{"compound": "Hf6FeGa2", "space_group": "P-62m", "system": "(11-20) surface, ending in Hf over 2 Hf", "method": "r²SCAN", "work function Φ [eV]": 3.75}